Calculated properties

Compound, Symmetry, Theory, Result
Ta2Si, "I4/mcm, #140", r2SCAN, work of adhesion at the interface with Al(111) calculated with the r2SCAN functional 3.77 J m⁻²
ZrSi2, Cmcm, r2SCAN, work of adhesion at the interface with Al(111) calculated with the r2SCAN functional 1.70 J m⁻²; γ_int with Al(111) (r2SCAN) 0.70 J m⁻²; Wad/W_coh with Al(111) (r2SCAN) 0.90